crystal, space group, theory, density of states at the Fermi level [per eV per atom]
cubic Co3Ge, Pm-3m, r²SCAN, 0.69
C14 Laves phase ThMn2, P63/mmc, r²SCAN, 0.90